When SrNiTeO6 in P312 is calculated with r²SCAN+U, the volume is 13.2 Å³/atom. We ran r²SCAN+rVV10 on ZnMnCr4Te8 in F-43m and found that its nearest neighbours (Zn–Te) is 2.65 Å, its nearest neighbours (Mn–Te) is 2.67 Å and its nearest neighbours (Cr–Te) is 2.74 Å. We ran r²SCAN + SOC on Zn2Sn2As3P in C2 (remark: The undoped crystal's own electrons and holes change the coefficient by 10 μV/K or more up to 10¹⁸ per cm³ at 600 K and up to 10¹⁹ at 900 K, and the second set's often at heavier doping and lower temperature too. Those values hang on the gap, and on giving electrons and holes the same relaxation time. r2SCAN usually makes a gap too narrow. HSE06 gives these bands a gap of 0.95 eV) and found that its undoped carriers of each sign (300 K) is 5.5e+13 per cm³, its undoped carriers of each sign (600 K) is 3.4e+16 per cm³ and its undoped carriers of each sign (900 K) is 4.4e+17 per cm³. When free carriers (electrons) in Ag5AsSe4 in P1 is calculated with HSE06 + SOC, the Seebeck coefficient at 300 K (doping 1e+18 per cm³) is -438 μV/K, the Seebeck coefficient at 300 K (doping 1e+19 per cm³) is -250 μV/K, the Seebeck coefficient at 300 K (doping 1e+20 per cm³) is -102 μV/K and the Seebeck coefficient at 300 K (doping 1e+21 per cm³) is -52 μV/K. When holes in the valence band of PrBr3 in P63/m is calculated with r²SCAN + SOC, the Seebeck coefficient at 300 K (doping 1e+18 per cm³) is 606 μV/K, the Seebeck coefficient at 300 K (doping 1e+19 per cm³) is 410 μV/K, the Seebeck coefficient at 300 K (doping 1e+20 per cm³) is 229 μV/K and the Seebeck coefficient at 300 K (doping 1e+21 per cm³) is 89 μV/K. We ran HSE06 + SOC on free carriers (electrons) in MgCd2ZnTe4 in I-4 and found that its highest power factor over relaxation time (with a coefficient of at least 100 microvolt per K, 900 K) is 7.5 ×10¹⁰ W/(m K² s). We ran r²SCAN+U on NiGa(BO3)2 in P-1 and found that its rms displacement along one axis at 298 K (Ni) is 0.054 Å, its rms displacement along one axis at 298 K (Ga) is 0.061 Å, its rms displacement along one axis at 298 K (B) is 0.064 Å and its rms displacement along one axis at 298 K (O) is 0.068 Å. When cubic perovskite RbPbCl3 in Pm-3m is calculated with HSE06 + SOC, the undoped Seebeck coefficient (900 K) is 74 μV/K. We ran r²SCAN and r²SCAN+rVV10 on C12H10CdN2O4 in I4122 and found that its electronic permittivity is 2.86, its refractive index is 1.69, its birefringence is 0.249, its reflectance below the gap is 0.066, its electronic polarisability is 27.1 Å³ per formula unit and its highest polar longitudinal frequency is 3178 cm-1. When spinel CdCr2Se4 is calculated with r²SCAN and HSE06, the static permittivity is 11.3. As measured, it has a static permittivity of 14.9 (spinel, 80 K). We ran r2SCAN on Ag3Sn2Ge3P6 in I-43m and found that its mean linear thermal expansion (100 K) is 7.6 ppm/K, its mean linear thermal expansion (200 K) is 10.3 ppm/K, its mean linear thermal expansion (300 K) is 11.2 ppm/K, its mean linear thermal expansion (400 K) is 11.6 ppm/K, its mean linear thermal expansion (500 K) is 11.8 ppm/K and its mean linear thermal expansion (700 K) is 11.9 ppm/K. We ran r2SCAN on ZnSi64 in P-43m (at 300 K) and found that its frequency below which heat is carried (50%) is 65 cm-1 and its frequency below which heat is carried (90%) is 200 cm-1. We ran r2SCAN on Sr10MgRu4O20 in I4/m (at 600 K) and found that its median free path (heat carriers) is 15 nm, its median speed (heat carriers) is 3.4 km/s and its median lifetime (heat carriers) is 4.4 ps. When In7AlP8 in F-43m is calculated with HSE06 + SOC, the undoped carriers of each sign (900 K) is 5.6e+14 per cm³. When holes in the valence band of BiInSe2 in R3m is calculated with r²SCAN + SOC (remark: The undoped crystal's own electrons and holes change the coefficient by 10 μV/K or more up to 10¹⁸ per cm³ at 300 K, up to 10¹⁹ at 600 K and up to 10²⁰ at 900 K, and the second set's often at heavier doping and lower temperature too. Those values hang on the gap, and on giving electrons and holes the same relaxation time. r2SCAN usually makes a gap too narrow. HSE06 gives these bands a gap of 0.20 eV), the highest power factor over relaxation time (with a coefficient of at least 100 microvolt per K, 300 K) is 20 ×10¹⁰ W/(m K² s). When Pb7SnTe8 in Fm-3m (at 300 K) is calculated with r²SCAN+rVV10, the frequency below which heat is carried (50%) is 39 cm-1 and the frequency below which heat is carried (90%) is 86 cm-1. We ran r²SCAN+U on Cr2(PO4)(P2O7) in C2/c (at 300 K) and found that its frequency below which heat is carried (50%) is 65 cm-1 and its frequency below which heat is carried (90%) is 186 cm-1. When Nb2O3 in C2/c (at 600 K) is calculated with r2SCAN (remark: metallic, and in good metals electrons carry most of the heat; by r2SCAN, their part is 11 W/(m K) at 300 K; the lattice part leaves out scattering by electrons, so may be too high), the lattice thermal conductivity within one 100 nm grain (a) is 7.0 W/(m K), the lattice thermal conductivity within one 100 nm grain (b) is 7.8 W/(m K) and the lattice thermal conductivity within one 100 nm grain (c) is 6.9 W/(m K). When CaO2 in C2/c is calculated with r2SCAN, the static permittivity is 8.3. When AlCr5S8 in F-43m is calculated with r2SCAN, the vibrational free energy (50 K) is 47 meV/atom, the vibrational free energy (100 K) is 46 meV/atom, the vibrational free energy (200 K) is 35 meV/atom, the vibrational free energy (298 K) is 15 meV/atom, the vibrational free energy (600 K) is -87 meV/atom and the vibrational free energy (1000 K) is -280 meV/atom. When SiSe in Cmc21 (at 600 K) is calculated with r²SCAN+rVV10, the lattice thermal conductivity (a) is 7.5 W/(m K), the lattice thermal conductivity (b) is 0.62 W/(m K) and the lattice thermal conductivity (c) is 6.0 W/(m K). When Ni8GeSi7 in P-1 is calculated with r2SCAN, the rms displacement at 298 K (Ni, a) is 0.064 Å, the rms displacement at 298 K (Ni, b) is 0.064 Å, the rms displacement at 298 K (Ni, c) is 0.070 Å, the rms displacement at 298 K (Ge, a) is 0.071 Å, the rms displacement at 298 K (Ge, b) is 0.065 Å and the rms displacement at 298 K (Ge, c) is 0.067 Å. We ran r2SCAN on NdPdGa in Pnma and found that its plasma energy is 3.3 eV, its root mean square Fermi speed is 0.38 ×10⁶ m/s, its states of both spins at Fermi level is 0.60 per eV per atom, its electron phonon coupling lambda is 0.65, its transport electron phonon coupling is 0.66 and its phonon energy below which half of the transport coupling lies is 9.4 meV. When K2Mn(SeO3)2 in R-3m is calculated with r²SCAN+U, the vibrational free energy (50 K) is 56 meV/atom, the vibrational free energy (100 K) is 53 meV/atom, the vibrational free energy (200 K) is 38 meV/atom, the vibrational free energy (298 K) is 15 meV/atom, the vibrational free energy (600 K) is -94 meV/atom and the vibrational free energy (1000 K) is -295 meV/atom.